First-principles data

| Crystal | Space group | Theory | Reflectivity at 450 nm [%] | Reflectivity at 550 nm [%] | Reflectivity at 633 nm [%] | Reflectivity at 650 nm [%] |
|---|---|---|---|---|---|---|
| orthorhombic intermetallic Sc₁₁Pd₄Al₉ | Cmmm | r²SCAN | 54 | 57 | 57 | 57 |
| tetragonal palladium platinum antimonide (PdPtSb) | P4/nmm | r²SCAN | 43 | 52 | 57 | 58 |
| HfTiCoNi | F-43m | r²SCAN | 43 | 45 | 46 | 47 |
| tetragonal nickel tin antimonide (Ni₇SnSb₂) | I4/mmm | r²SCAN | 47 | 58 | 66 | 67 |
| tetragonal intermetallic Ti₃Ir₄In | P4/mmm | r²SCAN | 58 | 56 | 50 | 50 |
| orthorhombic intermetallic NbIr₆Al₅ | Immm | r²SCAN | 51 | 49 | 49 | 50 |
| Cu2ScSe3 | C2/m | r²SCAN | 33 | 27 | 25 | 25 |
| tetragonal CaCo₂Si₂N | I4/mmm | r²SCAN | 37 | 39 | 40 | 40 |
| CaLaNi4Ge4 | P4/mmm | r²SCAN | 42 | 41 | 41 | 41 |
| orthorhombic intermetallic Sr₂Pd₅Sn₄ | Fmmm | r²SCAN | 41 | 44 | 51 | 52 |
| hexagonal yttrium tin arsenide (Y₁₀Sn₃As₃) | P6̄2m | r²SCAN | 42 | 43 | 45 | 45 |
| tetragonal intermetallic ScTiAl₂ | P4/mmm | r²SCAN | 47 | 52 | 53 | 53 |